Ni₃Zn₃Ga₂ (space group #47) by PBEsol => density of states within about 0.2 eV of the Fermi level 0.454 states/eV per atom
PdSe (space group #194) by r2SCAN => density of states within about 0.2 eV of the Fermi level 0.488 states/eV per atom
Ru₂PtNiAl₄ (space group #99) by LAK => density of states within about 0.2 eV of the Fermi level 0.355 states/eV per atom
Ca₂HfBiO₆ (space group #146), +2% uniaxial deformation along [11̄00] by WC => density of states within about 0.2 eV of the Fermi level 0.374 states/eV per atom
TaRuCo₂ (space group #139) by PBEsol => density of states within about 0.2 eV of the Fermi level 0.837 states/eV per atom, mean Fermi velocity 2.960 10⁵ m/s
AuInSn (space group #160) by r²SCAN+rVV10 => density of states within about 0.2 eV of the Fermi level 0.427 states/eV per atom
Ge₃Si₄C₃ (space group #160), external pressure of 1.5 GPa by r2SCAN => density of states within about 0.2 eV of the Fermi level 0.132 states/eV per atom
Lu₂ZnSi₂ (space group #71) by HSE06 => density of states within about 0.2 eV of the Fermi level 0.470 states/eV per atom
Y₄PdAu₂Zn (space group #166), +2% uniaxial deformation along [112̄0] by HISS => density of states within about 0.2 eV of the Fermi level 0.425 states/eV per atom
Al (space group #223) by PBEsol => density of states within about 0.2 eV of the Fermi level 0.395 states/eV per atom
PtPd₂Ni₆ (space group #12), fixed PtPd₂Cu₆ cell by PBEsol => density of states within about 0.2 eV of the Fermi level 1.622 states/eV per atom, spin polarisation near the Fermi level -76.70 %, largest spin moment on one atom 0.765 μB
Hf₃Te₂ (space group #139) by HSE12 => density of states within about 0.2 eV of the Fermi level 0.272 states/eV per atom
BaPbTa2S6 (space group P4/mmm) by r2SCAN (remark: doubtful) => density of states within about 0.2 eV of the Fermi level 0.299 states/eV per atom
Hf₃IrPdIn₃ (space group #174) by r2SCAN => density of states within about 0.2 eV of the Fermi level 0.360 states/eV per atom
TaHf₂C₂ (space group #166) by LDA => density of states within about 0.2 eV of the Fermi level 0.683 states/eV per atom
SrGa2 (space group P6/mmm), +4.5% uniaxial strain along [1-100] by PBEsol => density of states within about 0.2 eV of the Fermi level 0.501 states/eV per atom, mean Fermi velocity 5.047 10⁵ m/s, uniaxial stress, positive in tension 4.450 GPa
W₃Pb (space group #223), +1% (111) biaxial strain by r²SCAN+rVV10 => density of states within about 0.2 eV of the Fermi level 0.561 states/eV per atom, energy relative to the unstrained cell 3.275 meV/atom, mean in-plane stress, positive in tension 3.014 GPa
WMo₄Ni (space group #156) by PBEsol => density of states within about 0.2 eV of the Fermi level 1.018 states/eV per atom
A15 Ti3Ir (space group Pm-3n), +2% uniaxial strain along [001] by OFR2 => density of states within about 0.2 eV of the Fermi level 1.314 states/eV per atom
CoTaMo₄ (space group #65) by rMS-RPBEl => density of states within about 0.2 eV of the Fermi level 0.861 states/eV per atom, spin polarisation near the Fermi level 12.79 %, largest spin moment on one atom 1.743 μB
ZrTi2W (space group P4/mmm) by SCAN => density of states within about 0.2 eV of the Fermi level 1.491 states/eV per atom, mean Fermi velocity 2.946 10⁵ m/s
V₅Te₂ (space group #139), fixed V₅Se₂ cell by r²SCAN+D3(BJ) => density of states within about 0.2 eV of the Fermi level 0.841 states/eV per atom
Ba₂IrPdO₆ (space group #225), fixed Ba₂IrNiO₆ cell by PBEsol+SOC => density of states within about 0.2 eV of the Fermi level 0.758 states/eV per atom
Cs₂KWBrCl₅ (space group #107) by BEEF-vdW => density of states within about 0.2 eV of the Fermi level 1.502 states/eV per atom
Ta₄VMn₅ (space group #123), +2% biaxial strain parallel to (001), zero out-of-plane strain by TM => density of states within about 0.2 eV of the Fermi level 0.298 states/eV per atom
ZrPo (space group #194), +0.5% uniaxial deformation along [11̄00] by PBEsol => density of states within about 0.2 eV of the Fermi level 0.332 states/eV per atom, energy relative to the unstrained cell 0.110 meV/atom, uniaxial stress, positive in tension 0.437 GPa
Ta₂V₄FeIr (space group #6) by LDA => density of states within about 0.2 eV of the Fermi level 0.717 states/eV per atom
BaIn₄P₂ (space group #12) by r2SCAN => density of states within about 0.2 eV of the Fermi level 0.374 states/eV per atom
Ag₉Zn (space group #83) by r2SCAN => density of states within about 0.2 eV of the Fermi level 0.265 states/eV per atom
CaCoSb₂ (space group #129), external pressure of 6 GPa by PBEsol+SOC => density of states within about 0.2 eV of the Fermi level 0.559 states/eV per atom, largest spin moment on one atom 0.583 μB, largest orbital moment on one atom, in size 0.043 μB
CaC2-type YC₂, +2% uniaxial deformation along [110], cell otherwise fixed by PBEsol+SOC => density of states within about 0.2 eV of the Fermi level 0.251 states/eV per atom, mean Fermi velocity 9.378 10⁵ m/s, energy relative to the unstrained cell 3.565 meV/atom, uniaxial stress, positive in tension 4.157 GPa
CoPtFe₆ (space group #187) by r2SCAN (remark: not the ground state) => density of states within about 0.2 eV of the Fermi level 0.610 states/eV per atom, spin polarisation near the Fermi level -56.04 %, largest spin moment on one atom 3.013 μB